First-principles data

cubic SrF2, -0.5% biaxial strain in the (110) plane
functional: DFT (PBEsol)
static dielectric constant: 7.2
lab value: unstrained SrF2 (Fm-3m): static permittivity = 6.5 (300 K, at 500 Hz-100 GHz)

antifluorite Li2Te in Fm-3m, no. 225
functional: DFT (PBEsol)
static dielectric constant: 8.3

S7 Se1 W4 in R3m, no. 160
functional: PBE+D3(BJ)
static dielectric constant: 12.0

Al1 N1 in P63/mmc, no. 194, started as NiAs type
functional: DFT (PBE)
static dielectric constant: 19.4
lab value: Al1 N1 (wurtzite, P63mc): static permittivity = 8.5 (300 K)